Formula, Symmetry, Case, Functional, Remark, Result
rock-salt potassium bromide(001) slab, -, film thickness 9.8 Å, mTASK, doubtful, share of 589 nm light that the free film absorbs 0.000 %; share of 193 nm light that the free film absorbs 0.006 %
HgPH3, No. 11, "2D slab, 3 ML", HSE, -, share of 589 nm light that the free film absorbs 0.000 %; share of 193 nm light that the free film absorbs 12.52 %
CuAuRb2Te2, -, "(100) surface slab, ~8 Å thick, indexed on the ordered crystal's axes, outermost Rb replaced by Cs", r²SCAN, doubtful, share of 589 nm light that the free film absorbs 4.116 %
ReWS2Se2, No. 8, "2D slab, 2 ML", MS-B86bl, -, share of 589 nm light that the free film absorbs 9.056 %; share of 193 nm light that the free film absorbs 25.93 %
scandium orthotantalate (ScTaO4), No. 10, "2D slab, number of layers: 1", r²SCAN+D3(BJ), -, share of 589 nm light that the free film absorbs 0.000 %; share of 193 nm light that the free film absorbs 8.780 %
lead metastannate (PbSnO3), No. 12, "(100) surface, film thickness 12.5 Å", GGA-PBEsol, -, share of 589 nm light that the free film absorbs 0.011 %; share of 193 nm light that the free film absorbs 18.34 %
SiN2(001) slab, No. 205, film thickness 6.7 Å, r²SCAN, -, share of 589 nm light that the free film absorbs 0.000 %; share of 193 nm light that the free film absorbs 9.645 %
MoWSTe3, No. 11, "2D slab, 2 ML", rev-vdW-DF2, -, share of 589 nm light that the free film absorbs 24.57 %; share of 193 nm light that the free film absorbs 15.38 %